DFT (PBEsol) predicts that InAl₅P₂As₃Sb (Cm) has a formation energy of -0.35 eV per atom.

r2SCAN meta-GGA gives an atomically thin sheet of SnTi₂S₃Se₃ a formation energy of -1.02 eV per atom.

MACE-MPA-0+D3(BJ) (machine-learned potential) gives ZrHfN₂O (Cm) a formation energy of -2.29 eV per atom.

PET-MAD-S 1.6 (machine-learned potential) gives SnSi2Ge3 (P3m1) a formation energy of 0.07 eV per atom.

MACE-MPA-0 (machine-learned potential) gives NiPd (R3̄m) a formation energy of 0.06 eV per atom.

MACE-MPA-0 (machine-learned potential) predicts that ordered Zr₀.₇₅Ti₀.₂₅O₂ (I4̄2m) has a formation energy of -3.42 eV per atom.

DFT (PBE) gives CrFeTe2 (P-3m1) (remark: doubtful: it includes the strain energy of another functional's geometry) a formation energy of 0.02 eV per atom.

DFT-LDA predicts that W₅Ta₃ (Pmmm) has a formation energy of -0.09 eV per atom.